Computed values

Co incorporated on the Cu sublattice (Co(Cu)) in Al6Cu in I4/mmm, #139 (1 of 5 replaced) was studied in PBEsol, where its density of states within about 0.4 eV of the Fermi energy equals 0.343 states/eV per atom.
the AuZr3(110) surface in P4/mmm, #123 (9.0-Å-thick slab) was studied in r2SCAN, where its surface energy equals 1.69 J/m2.
Neutral antisite Rh on the Ir sublattice (Rh(Ir)) in Rh3Ir in Pmmm, #47 (Ir-rich case, periodic cell with 32 atoms) was studied in r2SCAN+D3(BJ)-ATM, where its defect formation energy equals 0.06 eV.
Within r2SCAN, V7Cr in I4/mmm is found to have an average volume per atom of 13.0 A^3/atom.
Within B1WC, Ba2LaFeO6 in Fm-3m (remark: not the ground state) is found to have a calculated VBM–CBM gap of 2.05 eV.
A thin film exposing the (11-20) face of La2CaP (slab thickness of about 8 Å, indexed in the ordered cell, Ca atoms nearest the surface replaced with Mg) was studied in HSE06, where its calculated VBM–CBM gap equals 0.00 eV.
Pt incorporated on the Pd sublattice (Pt(Pd)) in Pd12V in Im-3, #204 (4.17% Pt-doped) was studied in PBEsol, where its density of states within about 0.4 eV of the Fermi energy equals 1.230 states/eV per atom.
Within rev-vdW-DF2, a neutral Pd interstitial in Ca2Pd4AlGe3 in P-4m2 (30-atom cell, from the pure elements) (remark: doubtful: it includes the strain energy of another functional's geometry) is found to have a defect formation energy of 1.09 eV.
Within HSE06+D3, a two-dimensional crystal of β-As2Te3 (1-layer) is found to have an energy of cleavage of 0.29 J/m2.
Zn2CuRu in Fm-3m, #225 was studied in r2SCAN, where its density of states within about 0.2 eV of the Fermi energy equals 0.286 states/eV per atom and its mean Fermi velocity ⟨v_F⟩ equals 6.388 10⁵ m/s.
Within r2SCAN, neutral Cu at an interstitial site (Cu(i)) in CoRaTeO6 in P312, #149 (27 atoms per supercell) is found to have a largest displacement magnitude among host-lattice atoms of 0.231 Å.
Within OFR2, Al substituting for Zn in RuCu3Zn4 in P4/mmm (1 in 16) (remark: doubtful: it includes the strain energy of another functional's geometry) is found to have a substitutional energy of -0.48 eV.
Within TM, VCrMoMn3 in I4/mmm (remark: doubtful) is found to have a spin polarisation in the vicinity of the Fermi level of 44.20 % and a largest local spin magnetic moment μ_spin of 2.977 μB.
Within AM05, neutral antisite Na on the K sublattice (Na(K)) in Ag3Na2KP2 in R-3m, #166 (32-atom simulation cell, with respect to the elemental phases) (remark: doubtful: it includes the strain energy of another functional's geometry) is found to have a defect formation energy of 0.43 eV.
Within optB88-vdW, delafossite InCuO2 is found to have a calculated maximum gap around the Fermi energy of 0.208 eV and a calculated occupied-unoccupied gap of 0.208 eV.
Within HSE06, NbFrOBr4 in C2, #5 (remark: doubtful: it relaxed to a cell whose proportions differ from the given one's by over 8%) is found to have a calculated maximum gap around the Fermi energy of 2.975 eV and a calculated occupied-unoccupied gap of 2.975 eV.